DFT results

In experiments on TlBr (CsCl type, Pm-3m), the density is 7.453 g/cm³ (powder, 301 K, X-ray diffraction).
Q: What does DFT (r2SCAN) give for orthorhombic TlBr?
A: The ρ is 6.900 g/cm3, the ⟨dNN⟩ is 3.135 Å, the cell length a is 4.399 Å, the unit-cell parameter c is 4.994 Å and the average Tl-site bond length (7 nearest neighbors) is 3.426 Å.